Compound & Space group & System & Functional & Computed band gap [eV] \\
\hline
O$_{9}$Sn$_{2}$Sr$_{3}$Zr & P-3m1, No. 164 & - & PBEsol0 & 5.12 \\
GeIrPt$_{3}$Si$_{3}$ & Pm, No. 6 & pressure: 16 GPa & PW91 & 0.00 \\
PbSc2B2O7 & R32 & +2% uniaxial strain along [0001] & PBEsol & 4.02 \\
Ge2ZrSnO6 & R3m & +2% biaxial strain in the (10-10) plane & GW (G₀W₀@PBE) & 3.88 \\